## SrRh6SiSb3 (P-6m2)
r2SCAN meta-GGA results
plasma frequency: 3.07 eV
√⟨v_F²⟩: 4.24 ×10⁵ m/s
figure of merit ρ0λ: 23.8 ×10⁻¹⁶ Ω m²
lowest plasma frequency ωp: 2.81 eV
maximum Drude plasma frequency: 3.18 eV
resistivity × MFP along the best axis: 22.1 ×10⁻¹⁶ Ω m²

## Pd5Zn4In (P4/mmm, #123)
r2SCAN meta-GGA results
plasma frequency: 6.28 eV
√⟨v_F²⟩: 8.10 ×10⁵ m/s
figure of merit ρ0λ: 10.7 ×10⁻¹⁶ Ω m²
lowest plasma frequency ωp: 5.87 eV
maximum Drude plasma frequency: 6.47 eV
resistivity × MFP along the best axis: 9.48 ×10⁻¹⁶ Ω m²

## Y6N5 (C2/m)
r2SCAN meta-GGA results
plasma frequency: 2.95 eV
√⟨v_F²⟩: 5.41 ×10⁵ m/s
figure of merit ρ0λ: 31.3 ×10⁻¹⁶ Ω m²
lowest plasma frequency ωp: 2.79 eV
maximum Drude plasma frequency: 3.22 eV
resistivity × MFP along the best axis: 26.1 ×10⁻¹⁶ Ω m²

## La5Zn2Sn5 (C2/m, #12)
r2SCAN meta-GGA results
plasma frequency: 1.85 eV
√⟨v_F²⟩: 2.75 ×10⁵ m/s
figure of merit ρ0λ: 42.1 ×10⁻¹⁶ Ω m²
lowest plasma frequency ωp: 1.73 eV
maximum Drude plasma frequency: 1.93 eV
resistivity × MFP along the best axis: 39.6 ×10⁻¹⁶ Ω m²

## ordered Ta0.5Nb2.5C2 (C2/m, #12)
r2SCAN meta-GGA results
plasma frequency: 3.19 eV
√⟨v_F²⟩: 4.30 ×10⁵ m/s
figure of merit ρ0λ: 22.3 ×10⁻¹⁶ Ω m²
lowest plasma frequency ωp: 2.34 eV
maximum Drude plasma frequency: 3.67 eV
resistivity × MFP along the best axis: 17.4 ×10⁻¹⁶ Ω m²

## Zr2AgAu (P4mm, #99)
r2SCAN meta-GGA results
plasma frequency: 4.32 eV
√⟨v_F²⟩: 5.24 ×10⁵ m/s
figure of merit ρ0λ: 14.2 ×10⁻¹⁶ Ω m²
lowest plasma frequency ωp: 3.98 eV
maximum Drude plasma frequency: 4.48 eV
resistivity × MFP along the best axis: 12.9 ×10⁻¹⁶ Ω m²

## Y3MgZn2 (P4/mmm, #123)
r2SCAN meta-GGA results
plasma frequency: 3.00 eV
√⟨v_F²⟩: 3.28 ×10⁵ m/s
figure of merit ρ0λ: 20.3 ×10⁻¹⁶ Ω m²
lowest plasma frequency ωp: 2.87 eV
maximum Drude plasma frequency: 3.23 eV
resistivity × MFP along the best axis: 18.7 ×10⁻¹⁶ Ω m²

## Sc12Cu6Sn (Im-3, #204)
r2SCAN meta-GGA results
plasma frequency: 1.85 eV
√⟨v_F²⟩: 1.64 ×10⁵ m/s
figure of merit ρ0λ: 26.9 ×10⁻¹⁶ Ω m²

## KCl2F8 (I422)
r2SCAN meta-GGA results
plasma frequency: 0.12 eV
√⟨v_F²⟩: 0.08 ×10⁵ m/s
figure of merit ρ0λ: 273 ×10⁻¹⁶ Ω m²
lowest plasma frequency ωp: 0.11 eV
maximum Drude plasma frequency: 0.15 eV
resistivity × MFP along the best axis: 197 ×10⁻¹⁶ Ω m²

## La3Ni9Si2 (Immm)
r2SCAN meta-GGA results
plasma frequency: 2.90 eV
√⟨v_F²⟩: 2.82 ×10⁵ m/s
figure of merit ρ0λ: 17.6 ×10⁻¹⁶ Ω m²
lowest plasma frequency ωp: 1.84 eV
maximum Drude plasma frequency: 3.58 eV
resistivity × MFP along the best axis: 11.3 ×10⁻¹⁶ Ω m²

## BaRh2SnSb (P4/nmm, #129)
r2SCAN meta-GGA results
plasma frequency: 3.61 eV
√⟨v_F²⟩: 3.96 ×10⁵ m/s
figure of merit ρ0λ: 16.6 ×10⁻¹⁶ Ω m²
lowest plasma frequency ωp: 2.17 eV
maximum Drude plasma frequency: 4.15 eV
resistivity × MFP along the best axis: 12.8 ×10⁻¹⁶ Ω m²

## ordered Ta0.5Nb0.5Pd3 (Pmm2, #25)
r2SCAN meta-GGA results
plasma frequency: 3.82 eV
√⟨v_F²⟩: 4.11 ×10⁵ m/s
figure of merit ρ0λ: 15.3 ×10⁻¹⁶ Ω m²
lowest plasma frequency ωp: 3.14 eV
maximum Drude plasma frequency: 4.19 eV
resistivity × MFP along the best axis: 12.1 ×10⁻¹⁶ Ω m²

## Ca2LaAu6 (P6/mmm, #191)
r2SCAN meta-GGA results
plasma frequency: 4.40 eV
√⟨v_F²⟩: 5.86 ×10⁵ m/s
figure of merit ρ0λ: 16.4 ×10⁻¹⁶ Ω m²
lowest plasma frequency ωp: 3.93 eV
maximum Drude plasma frequency: 4.61 eV
resistivity × MFP along the best axis: 14.9 ×10⁻¹⁶ Ω m²

## Rb3Ce2ZrS6 (C2/m, #12)
r²SCAN+rVV10 results
plasma frequency: 0.60 eV
√⟨v_F²⟩: 1.20 ×10⁵ m/s
figure of merit ρ0λ: 179 ×10⁻¹⁶ Ω m²
lowest plasma frequency ωp: 0.52 eV
maximum Drude plasma frequency: 0.64 eV
resistivity × MFP along the best axis: 155 ×10⁻¹⁶ Ω m²

## Ni2IrZn6 (P-3m1, #164)
r2SCAN meta-GGA results
plasma frequency: 5.20 eV
√⟨v_F²⟩: 5.40 ×10⁵ m/s
figure of merit ρ0λ: 11.2 ×10⁻¹⁶ Ω m²
lowest plasma frequency ωp: 4.33 eV
maximum Drude plasma frequency: 5.59 eV
resistivity × MFP along the best axis: 9.86 ×10⁻¹⁶ Ω m²

## ThCr2Si2-type PrCo2Si2 (I4/mmm, #139)
r2SCAN meta-GGA results
plasma frequency: 3.79 eV
√⟨v_F²⟩: 4.19 ×10⁵ m/s
figure of merit ρ0λ: 15.0 ×10⁻¹⁶ Ω m²
lowest plasma frequency ωp: 3.38 eV
maximum Drude plasma frequency: 4.49 eV
resistivity × MFP along the best axis: 11.5 ×10⁻¹⁶ Ω m²